formula  space group  case  functional  remark  result
amorphous Ga-Zn mixed oxide with a molar Ga-to-Zn ratio of 1:1  -  Ga atom (bonded to 4 O at 1.84 to 1.92 Å), defect-free, melt-quenched sample 4  HSE06 on r2SCAN geometries  such values missed their lab check; a learned potential made the glass  NQCC C_Q for Ga-71 15.6 MHz
solid Li(hmds)(C5H13NO) (C5H13NO has SMILES COCCN(C)C)  -  molecular crystal in P21/c with Z = 4 in the primitive cell, ordered approximant of a disordered structure  r2SCAN+rVV10//rev-vdW-DF2  the same calculation in rev-vdW-DF2 missed its lab check on differences between like compounds  E_sub (no ZPE or thermal corrections) 115.8 kJ/mol; latent heat of sublimation at 298 K, estimated by subtracting 2RT from the static energy 110.8 kJ/mol
monoclinic ZrO2  P21/c  Nb on Zr's site next to interstitial F, charge -1, spin 1/2, about C1 symmetry, nucleus: Zr with 7 O at 2.06 to 2.24 Å, 3.42 Å from the atom with the most spin  HSE06  hardly checked against measurements for such a metal; the isotropic part is numerically unsure by about 3 MHz; the isotropic part lacks core polarization  ⁹¹Zr Fermi contact term A_iso -7.78 MHz
Ru(CH2CHCH2)2* dissociation into Ru(CH2CHCH2)* and CH2CHCH2* on Ru(0001)  -  -  harmonic transition-state theory on optB88-vdW//rev-vdW-DF2  the same calculation in rev-vdW-DF2 missed its lab check on barriers; close to its periodic image, so may depend on the cell's size  log10 of the forward rate coefficient in s⁻¹ at 200 °C 9.0; log10 of the forward rate coefficient in s⁻¹ at 300 °C 9.7; log10 of the forward rate coefficient in s⁻¹ at 400 °C 10.2; log10 of the backward rate constant in site⁻¹ s⁻¹ at 300 °C and unit coverages 7.4
the first transition state in the aqueous cleavage of the Si-N bond of Si(OH)3-NHSiH3 (a cluster model of silicon nitride) by HF  -  no further explicit waters, etchant at 1 mol/L, associative path; at this point: Si-F forms and H transfer  B3LYP-D4/C-PCM  -  internuclear distance of the scissile Si–N bond to the leaving group 1.837 Å; absolute value of the imaginary frequency 151 cm-1; d(Si–F) of the forming bond 2.435 Å; ∠(forming bond, bond to LG) 72 °
hexagonal La2O3  P-3m1  Zr on La's site next to interstitial O, in its lowest form at each charge  r2SCAN  the supercell may bias an open shell's anisotropy; not checked against measurements  biaxial strain coefficient of the formation energy ((001) plane, tensile strain positive) in charge state +2, Fermi energy at the valence-band maximum 95 meV/%; strain derivative of the defect formation energy for uniaxial stress along [100] (tensile strain positive), charge state +2, EF at the VBM, minimum over defect orientations -33 meV/%; upper limit over orientations of the formation energy vs. tensile strain slope, uniaxial stress along [100], charge +2, Fermi energy at the valence band edge 70 meV/%
O interstitial near the SiO2/Si3N4 interface  -  1.4 Å from interface 2 on the amorphous Si3N4 side, Fermi level at the a-Si3N4 VBM, O2 molecules as reference, 2 Si neighbours (q = +2), 2 Si neighbours (q = -2)  r2SCAN  one site in one model; includes a wider rearrangement of the stack; its depth differs with its charge; not checked against measurements  formation energy of the defect with charge q = +1 -0.37 eV
amorphous InGaZnO_x (In/Ga/Zn molar ratio 1/1/2)  -  Ga atom (neighbours O at 1.85, 1.85 and 1.85 Å; H at 1.62 Å; nearest metal In at 2.98 Å; 1.62 Å from the defect) at an O vacancy holding one H (charge +1; as H on metal; the missing O was bonded to 2 Ga and 1 Zn; nearest metals Ga at 1.7 Å, Zn at 2.1 Å, Ga at 2.4 Å, Zn at 3.5 Å and Zn at 3.6 Å)  LAK ΔSCF on r2SCAN geometries  not checked against measurements; a learned potential made the glass; without the cell's charged background, about 0.2 eV higher per unit of positive charge  Ga 2p core-level shift (CLS) from the mean Ga binding energy in the pristine film 0.47 eV